According to DFT (r2SCAN), cubic Ni<sub>7</sub>Ge (Fm-3m) has a volume per atom of 10.8 Å³/atom.
According to r²SCAN+rVV10, tetragonal BaAg<sub>2</sub>SnAs (I4mm) has a D(E<sub>F</sub>) of 0.25 per eV per atom.
According to DFT (r2SCAN), TlCm3O6 (Cmc21) has a magnitude of the Cm spin magnetic moment with spin-orbit coupling of 6.19 μB.
According to DFT (r2SCAN), tetragonal La<sub>2</sub>AuGa<sub>7</sub> (P4mm) has a lanthanum 5d density of states at the Fermi energy per eV per lanthanum atom of 0.33, a lanthanum 4f density of states at the Fermi energy per eV per lanthanum atom of 0.12, a gold 5d density of states at the Fermi energy per eV per gold atom of 0.067, a gallium 4s density of states at the Fermi energy per eV per gallium atom of 0.053 and a gallium 4p density of states at the Fermi energy per eV per gallium atom of 0.18.
According to r²SCAN+rVV10, monoclinic C<sub>6</sub>H<sub>6</sub>O<sub>5</sub>S (P2<sub>1</sub>/c) has a sulfur electric field gradient (V<sub>zz</sub>) of -18.6 ×10²¹ V/m², a S-site field-gradient asymmetry parameter of 0.33, an absolute value of eQV_zz/h at the sulfur nucleus of 31.1 MHz and a highest zero-field quadrupole resonance frequency of the S nuclei of 15.9 MHz.
At the DFT (r2SCAN) level, BaSrMg (I4mm) shows an average atomic basin volume of barium from Bader analysis of 43.2 Å3, an average atomic basin volume of strontium from Bader analysis of 38.8 Å3 and an average atomic basin volume of magnesium from Bader analysis of 58.5 Å3.
At the r²SCAN+rVV10 level, monoclinic Na<sub>2</sub>Sr<sub>3</sub>PaS<sub>6</sub> (C2/m) shows a μ_Pa of 0.94 μB.
According to r²SCAN+rVV10, triclinic C<sub>24</sub>H<sub>26</sub>N<sub>4</sub>O<sub>14</sub>Zn (P-1) has a zinc electric field gradient (V<sub>zz</sub>) of 4.31 ×10²¹ V/m², a Zn-site field-gradient asymmetry parameter of 0.40, an absolute value of eQV_zz/h at the zinc nucleus of 12.7 MHz and a highest zero-field quadrupole resonance frequency of the Zn nuclei of 3.70 MHz.
According to DFT (r2SCAN), monoclinic cobalt(II,III) sulfide (C2/m) has a density-of-states mass of conduction electrons of 2.0 mₑ, an effective density of states for electrons at T = 300 K of 7.3e+19 cm⁻³, an energy distance to the next-lowest conduction band with the same spin orientation of 0.09 eV, a m<sub>h</sub> of 0.35 mₑ, a hole density-of-states effective mass of 0.54 mₑ and an effective density of states for holes at T = 300 K of 9.9e+18 cm⁻³.
At the r²SCAN+rVV10 level, monoclinic CdGaCl<sub>5</sub> (C2/c) shows a Cd 4d orbital occupancy per atom of 10, a normalized first moment of the occupied Cd 4d projected density of states about the VBM of -6.68 eV, a Ga 4s orbital occupancy per atom of 0.8, a normalized first moment of the occupied Ga 4s projected density of states about the VBM of -8.13 eV, a Ga 4p orbital occupancy per atom of 1.5 and a Cl 3p orbital occupancy per atom of 5.5.
At the DFT (r2SCAN) level, orthorhombic HfTiB<sub>3</sub> (Cmcm) shows an ω<sub>p</sub> of 4.14 eV, an RMS Fermi velocity of 5.32 ×10⁵ m/s, a ρ<sub>0</sub> × λ of 15.7 ×10⁻¹⁶ Ω m², a minimum plasma frequency of 3.58 eV, a highest plasma frequency ω<sub>p</sub> in any direction of 4.90 eV and a ρλ product along the best axis of 10.7 ×10⁻¹⁶ Ω m².
At the r²SCAN+rVV10 level, cubic Au<sub>3</sub>VSe<sub>4</sub> (P-43m) shows an E above hull of 159 meV/atom, an atomisation energy per atom of 3.61 eV per atom, a calculated density of 7.54 g/cm³ and a formation energy per atom including spin-orbit coupling of -0.217 eV per atom.